rhombohedral barium titanate [R3m] (+3% (0001) biaxial strain, out-of-plane dimension fixed) was studied in GLLB-SC, where its calculated smallest direct gap equals 5.220 eV. When unstrained BaTiO3 (tetragonal, P4mm) is measured, the smallest direct gap is 3.13 eV (single crystal, 298 K, from k^2 extrapolation, optical absorption edge). Within rev-vdW-DF2, trigonal GST-147 (biaxial ε∥ = -1%, (0001) plane) (remark: doubtful: the gap is so narrow that the bands may be crossed or inverted) is found to have a calculated smallest direct gap of 0.145 eV. Within HSE06@PBE, KNaGeF6 [F-43m] (biaxial ε∥ = -0.5%, (001) plane) is found to have a calculated smallest direct gap of 8.061 eV. GaAlN2 [P3m1] was studied in GW (G0W0@PBE), where its calculated smallest direct gap equals 4.075 eV. CuIn2PS2 [I-4m2] (at 4.5 GPa) was studied in HSE06, where its calculated smallest direct gap equals 1.191 eV. Sc5Al2N7 [C2/m] was studied in PBE, where its calculated smallest direct gap equals 0.980 eV. Within HSE06@PBE, BaSr2MgGe2O8 [P-3m1] is found to have a calculated smallest direct gap of 5.467 eV. HfZrSi2O8 [C222] was studied in HSE06, where its calculated smallest direct gap equals 5.269 eV.